Computed values

Crystal & System & Functional & Remark & Result \\
\hline
(101) surface of α-cristobalite SiO2 with a single-silanol density of 4.9 nm⁻² & O atom (in Cl3HOV; bonded to H and V; donating an H bond to O) of the adsorbed product of the step O-H* + VOCl3 → O-VCl3(OH)*, areal coverage of 0.61 per square nanometer & HSE06 ΔSCF on r2SCAN+rVV10 geometries & its lab check passed, but had no case like this; the product may have lower forms & core-level O 1s binding energy (from the vacuum level of the adsorbate-free surface, calibrated to one measured line) 537.79 eV; core-level O 1s binding-energy shift (relative to the substrate's own line) -0.16 eV \\
hydroxylated monoclinic HfO2(-111) surface (2.3 terminal OH/nm², 2.3 bridging OH/nm²) & O atom (in C8H10O2Ru; bonded to C) of the adsorbed product of the step Ru(dmbd)(CO)3 → Ru(dmbd)(CO)2* + CO (dmbd = 2,3-dimethylbutadiene), areal coverage of 0.76 per square nanometer & PBEsol ΔSCF on r2SCAN+rVV10 geometries & its lab check passed, but had no case like this; the product may have lower forms & core-level O 1s binding energy (from the vacuum level of the adsorbate-free surface, calibrated to one measured line) 538.11 eV; core-level O 1s binding-energy shift (relative to the substrate's own line) 2.76 eV \\
bare non-crystalline Al2O3 & O atom (bonded to H and C; donating an H bond to O) of intact adsorbed acetic acid, areal coverage of 0.90 per square nanometer & r2SCAN ΔSCF on r2SCAN+rVV10 geometries & one small patch, and a learned potential made the glass; at best metastable, as a reacted form is lower & core-level O 1s binding energy (from the vacuum level of the adsorbate-free surface, calibrated to one measured line) 540.01 eV; core-level O 1s binding-energy shift (relative to the substrate's own line) 3.14 eV; initial-state part of the O 1s shift (relative to the substrate's own line) 2.55 eV; final-state (screening) part of the O 1s shift (relative to the substrate's own line) 0.59 eV \\